DFT results

crystal & space group & case & theory & remark & energy of formation [eV] \\
\hline
GaAlSb$_2$ & P$\bar{4}$m2 & neutral antimony vacancy (V$_{Sb}$) (next to 4 Ga), 48-atom cell, from the pure elements & r2SCAN+D3(BJ)-ATM+SOC & doubtful: it includes the strain energy of another functional's geometry & 3.53 \\
Sn2Ge3 & Cm & neutral Sn-on-Ge antisite (site 2 of 6), 30-atom cell, Sn-rich & LDA & doubtful: it includes the strain energy of another functional's geometry & 0.03 \\
RhPd$_3$ & Pm$\bar{3}$m & neutral carbon interstitial defect (C$_{i}$), 32-atom cell, Pd-rich & r2SCAN & doubtful & 0.42 \\
MgPd$_5$Te & P4/mmm & neutral magnesium vacancy (V$_{Mg}$), 28-atom cell, from the pure elements & mBEEF & doubtful: it includes the strain energy of another functional's geometry & 3.60 \\
SrPd$_2$ZnGa & I$\bar{4}$m2 & neutral palladium vacancy (V$_{Pd}$), 25-atom cell, from the pure elements & HSE06 & doubtful: it includes the strain energy of another functional's geometry & 1.69 \\
Mg$_7$ZnO$_8$ & P4/mmm & neutral oxygen vacancy (V$_{O}$) (site 1 of 4), 32-atom cell, from the pure elements & SCAN & doubtful: it includes the strain energy of another functional's geometry & 6.72 \\
Sc$_5$Ge$_2$Te$_2$ & Cmce & neutral antisite scandium on the germanium sublattice (Sc$_{Ge}$), 36-atom cell, from the pure elements & r2SCAN & - & 3.79 \\
LaIr$_2$CoAl$_4$ & R$\bar{3}$m & neutral aluminum vacancy (V$_{Al}$) (4-fold site), 32-atom cell, from the pure elements & BEEF-vdW & - & 2.35 \\